Within DFT (PBEsol), a slab model of the (101̄1) surface of VSn (about 8 Å thick, with Pb for the outermost Sn) is found to have an average distance from each atom to its closest neighbor of 2.576 Å, a distance between the outermost atomic planes of 7.215 Å and a distance from a substituted site to the nearest host atom in the film of 2.761 Å.
A slab model of the (101̄1) surface of IrRh₂In₄ (about 8 Å thick (on the ordered crystal's own axes), with Pb for the outermost In) was studied in DFT (PBEsol), where its average distance from each atom to its closest neighbor equals 2.655 Å, its distance between the outermost atomic planes equals 7.310 Å and its distance from a substituted site to the nearest host atom in the film equals 2.680 Å.
Within DFT (PBEsol), a slab model of the (100) surface of Co₂Ge (about 7 Å thick, with Pt for the outermost Co) is found to have an average distance from each atom to its closest neighbor of 2.327 Å, a distance between the outermost atomic planes of 6.916 Å and a distance from a substituted site to the nearest host atom in the film of 2.427 Å.
A (100)-oriented surface of orthorhombic ordered Ta₀.₇₅Nb₀.₂₅P (Imm2, No. 44) (8.2 Å film) was studied in DFT (r2SCAN), where its average distance from each atom to its closest neighbor equals 2.483 Å, its z_max − z_min of the slab's atomic positions equals 6.816 Å and its shortest interatomic contact equals 2.447 Å.